| formula | space group | case | method | remark | result |
|---|---|---|---|---|---|
| the gas-phase reaction Ta(NMe2)5 + NH3 → Ta(NH2)(NMe2)4 + HNMe2 | - | - | PBE0-D3(BJ) | not checked against measurements | ΔH(298 K) of reaction -4.9 kJ mol⁻¹; entropy of reaction at 298 K and 1 bar 42 J/(mol K) |
| the gas-phase dissociative electron attachment e⁻ + TMCTS → C4H15O4Si4⁻ (SMILES C[Si]1O[SiH](C)O[SiH](C)O[SiH](C)O1) + H | - | parent molecule: 2,4,6,8-tetramethylcyclotetrasiloxane | ωB97M-V//ωB97X-D3(BJ) | not checked against measurements | minimum energy thermochemically required for the reaction at 0 K 2.46 eV |
| a single Cu adatom on bare TiN(111), ending in Ti | - | - | rev-vdW-DF2 | the program warned about an electronic state | shortest distance to an Ti atom at the most stable adsorption site 2.57 angstrom; elevation above the unadsorbed surface's outermost atom at the energetically lowest site 1.89 angstrom; Bader charge q in the most favorable site -0.66 e; Hirshfeld spin moment (absolute value) of the adsorbed atom at its global-minimum adsorption site 0.09 μ_B |
| fcc Cu Σ11[1-10](441)/(-2-25) ATGB | - | - | DFT-PBEsol | not checked against measurements; a lower structure may exist; the work of separation may be too high; may not be converged; may depend on the cell's size | work of separation 3.17 J/m^2 |
| interstitial H in amorphous In-Zn oxide (In:Zn = 1:1) | - | mean over 3 sites with 1 In around the site | DFT-HSE06 | a learned potential made the glass; probably too shallow; leaves out levels buried in the valence band; some of its traps are shallow in r2SCAN, and may ionise in a larger cell | occupied KS level of H measured from the conduction-band minimum, q = -1 -1.59 eV |
| monoclinic HfO2 | #14 | Hf self-interstitial (Hf_i), net spin 0 μB at charge 0 and 1 μB at charge -1 | DD-r²SCAN | - | ΔQ (0/-1) 5.78 amu^½ Å; maximum displacement of any atom between the q = 0 and q = -1 geometries 0.35 angstrom |
| intermetallic CuAl2 | #140 | Ge-on-Cu substitution (Ge_Cu) | DFT-r2SCAN | not checked against measurements | Ge impurity formation energy, referenced to bulk Ge and bulk Cu 1.29 eV |
| free-standing 2H-MoSe2 monolayer with Si at the Se site | - | - | r²SCAN+rVV10 | not checked against measurements | formation energy when neutral (from diamond-structure Si and solid Se) 2.92 eV |
| In in place of one Ta atom in the top plane of the Ta(110) surface | - | - | rev-vdW-DF2 | this method missed its lab check on pure metals | energy change on replacing one tantalum atom with indium drawn from gaseous InH3 less 3/2 H2, the removed atom going to solid tantalum -2.97 eV; segregation energy ΔE_seg referenced to a like site 4.6 Å beneath the surface (negative values favour this site) -1.11 eV |
| an isolated pair of neutral Ge and As atoms | - | lowest electronic state found, relative to the separate atoms | scalar-relativistic r²SCAN | not checked against measurements | interatomic potential energy U(r) at r = 2 Å -2.751 eV |
| the gas-phase ion-pair formation e⁻ + HfF4(PH3) → HfF4⁻ + PH3⁺ + e⁻ | - | - | PBE0-D3(BJ)//ωB97X-D3(BJ) | not checked against measurements | minimum energy thermochemically required for the reaction at 0 K 9.72 eV |
| InMe3 adsorbed on bare C54-TiSi2(001) | - | coverage 0.64 per nm², intact | rev-vdW-DF2 | not checked against measurements; the thin slab distorts; the surface is metastable, as it has a lower form; at best metastable, as a reacted form is lower in r2SCAN+rVV10 | adsorption energy, defined as E(adsorbate/surface) − E(surface) − E(free adsorbate) -1.59 eV |
| α-cristobalite SiO2(101) with 4.9 single silanols per nm² | - | reaction O-SiH2(NEt2)* + H → O-SiH2(NEtCHMe)* + H2 (hydrogen abstraction by a radical; following O-H* + SiH2(NEt2)2 → O-SiH2(NEt2)* + HNEt2; the grafted Si is bonded to one O of the surface), 1.63 nm² cell | transition-state theory on HSE06-D3(BJ)//r²SCAN+rVV10 with a ωB97M-V cluster correction | not checked against measurements | log10 of the reaction rate per free site (s⁻¹) from the gas phase at 1 Torr and 100 °C 2.6; log10 of the reaction rate per free site (s⁻¹) from the gas phase at 1 Torr and 200 °C 3.2; log10 of the reaction rate per free site (s⁻¹) from the gas phase at 1 Torr and 300 °C 3.5; log10 of the reaction rate per free site (s⁻¹) from the gas phase at 1 Torr and 400 °C 3.8 |
| amorphous SiBCN with 8% H (modelled as Si28B24N54C8H10) | - | reaction B-C + NH3 → B-NH2 + H-C of one molecule with one B-C bond, at one 1.62 Å bond picked as typical, with the attacked B bonded to 2 N and 1 C, and the leaving C to 3 B and 1 Si at angles of 104°, 113° and 133° to the bond, before the molecule comes | r²SCAN+rVV10 | the glass is a bond-switching model | partial charge of the attacked boron from Bader analysis 2.14 e; leaving C Bader charge -2.61 e |
| polycrystalline NiSi line of MnP type with a 0.5 nm non-conducting liner | - | trench twice as deep as wide, 295 K, diffuse walls, grains as long as the conductor is wide | r²SCAN + a Boltzmann-Landauer line model | not checked against measurements; some of the line model's inputs missed their lab checks; the comparison may favor copper; the grain boundaries' resistance may not be converged; the grain boundaries' resistance may depend on the cell | R_line/R_Cu (2 nm liner) in a 10 nm wide trench 2.27; R_line/R_Cu (2 nm liner) in a 20 nm wide trench 3.60; R_line/R_Cu (2 nm liner) in a 50 nm wide trench 4.62 |
| amorphous Si3N4 with 4.3 NH2 and 4.3 NH per nm² | - | MoOF4 adsorbed on a full inhibitor layer of acetic acid (bound by AcOH + NH2* → C2H3O2* + NH3; 4.3 per nm²), 1.16 nm² cell | transition-state theory on rev-vdW-DF2//r²SCAN+rVV10 | not checked against measurements; one patch of a glass that a learned potential made; the slab has a lower form; with estimated vibrations | Arrhenius Ea for molecular desorption at 400 °C 0.97 eV; log10(k_des/s⁻¹) for molecular desorption at 250 °C 6.5; log10(k_des/s⁻¹) for molecular desorption at 400 °C 8.6; log10(k_des/s⁻¹) for molecular desorption at 550 °C 10.0 |